Calculated properties

crystal  system  method  remark  result
substitutional Si on an Hf site near the amorphous HfO₂/amorphous In₃GaZn₂O₈ interface  layer: amorphous HfO₂, distance from interface 1: 2.5 Å, bonded atoms: 8 O  HSE06  one site in one model; a metastable level; not converged with the cell's size; this method missed its lab check; includes rebonding  vertical defect level above the valence band edge of amorphous In₃GaZn₂O₈, charge state +1 to 0 2.59 eV; Franck-Condon relaxation energy in charge state 0 after the vertical transition from +1 1.84 eV; ΔQ (+1/0) 16.6 amu^½ Å
interstitial O near the interface of amorphous Al2O3 on amorphous In3GaZn2O8  2.7 Å into the amorphous In3GaZn2O8 from interface 1, bonded to 1 In + 1 O + 1 Zn at charge +1, bonded to 2 Ga + 1 In at charge -2  HSE06  one site in one model; a metastable level; the glass itself may hold the carrier; not converged with the cell's size; this method missed its lab check; includes rebonding  vertical defect level above the valence band edge of amorphous In₃GaZn₂O₈, charge state -1 to -2 2.88 eV; Franck-Condon relaxation energy in charge state -2 after the vertical transition from -1 1.93 eV; ΔQ (-1/-2) 14.7 amu^½ Å